compound	symmetry	functional	fully spin-polarised energy range at the top of the valence band [eV]	energy of the other spin channel's band edge above the conduction band minimum [eV]
InMnTlF₆	#163	r2SCAN+U	1.22	0.19
MgEuF₄	#63	r2SCAN meta-GGA	6.32	0.48
BaCe2O4	Pnma	r2SCAN+U	3.04	0.14
Ti₃Mn₅Ca₈O₂₄	#123	r2SCAN+U	0.07	0.00
GdK₃As₂S₈	#15	r2SCAN+rVV10	0.02	0.00
Ag₃GdP₂S₈	#15	r2SCAN meta-GGA	0.02	0.07
EuInI3	Cmcm	r2SCAN+rVV10	1.94	0.25
Ni(UO2)2(AsO4)2·12H2O	P-1	r2SCAN+U+rVV10	0.22	0.00
BaAmP₂O₈	#15	r2SCAN meta-GGA	0.48	2.08
BiCeNa₂S₄	#10	r2SCAN meta-GGA	1.60	0.02
ZnTiV(PO4)3	Cc	r2SCAN+U	1.89	0.06
PuBaKBr₆	#102	r2SCAN+U	0.81	1.70